First-principles data

Task: estimate the HSE06 hybrid DFT result for NiO₂F₂ (space group #2) (+1.2% strain applied along the [010] axis).
Answer: theoretical lowest direct bandgap 2.186 eV